{"compound": "the reaction Ru(EtCp)(dmpd)* → Ru(dmpd)* + (EtCp)* on Ru(0001) precovered with 0.6 dmpd per nm²", "system": "1.59 nm² cell, dmpd: 2,4-dimethylpentadienyl", "method": "optB88-vdW//rev-vdW-DF2", "remark": "the same calculation in rev-vdW-DF2 missed its lab check on clean surfaces' barriers; DFT didn't follow the whole path; the saddle is mainly another motion than the bond's breaking", "activation energy from the adsorbed reactant [eV]": 1.19}
{"compound": "baddeleyite (zirconium(IV) oxide)", "system": "F(O)-Hᵢ associate, charge +1, spin 1/2, on the O site with 3 Zr at a mean 2.09 Å, about C1 symmetry, nucleus: F with 3 Zr at 2.21 to 2.29 Å, 1 H at 2.31 Å and 1 O at 2.49 Å, part of the defect, 2.23 Å from the atom with the most spin", "method": "PBEsol on HSE06 geometries", "remark": "this charge is never the stable one", "integrated spin magnetization in the atom's Voronoi volume [electrons]": 0.008}
{"compound": "amorphous In-Ga-Zn-O (In:Ga:Zn = 1:4:1)", "system": "Ga atom (bonded to 5 O; 3.47 Å from the defect) at an O vacancy (charge 0; the missing O was bonded to 1 In and 2 Ga; nearest metals Ga at 1.6 Å, Ga at 1.7 Å, In at 2.0 Å, Ga at 3.0 Å and Ga at 3.3 Å)", "method": "HSE06 on r2SCAN geometries", "remark": "such values missed their lab check; a learned potential made the glass", "⁷¹Ga quadrupole coupling C_Q (eQV_zz/h) [MHz]": -9.2}
{"compound": "amorphous SiO₂ with 4.1 OH/nm²", "system": "reaction O-H* + Ru(EtCp)2 → O-Ru(EtCp)* + EtCpH (Ru(EtCp)2 = bis(ethylcyclopentadienyl)ruthenium) at a full inhibitor layer of tris(dimethylamino)(methyl)silane (bound by SiMe(NMe2)3 + H* → SiC5H15N2* + C2H7N; 1.4 per nm²), less one molecule per cell,, lateral cell area: 1.45 nm²", "method": "r2SCAN+rVV10", "remark": "not checked against measurements; one patch of a glass that a learned potential made; the slab has a lower form", "ΔETS (vs. separated reactants) [eV]": 0.94, "activation barrier from the adsorbed state [eV]": 2.10, "adsorbed-product state energy with respect to the isolated reactants [eV]": -0.30, "E(separated products) − E(separated reactants) [eV]": 1.64}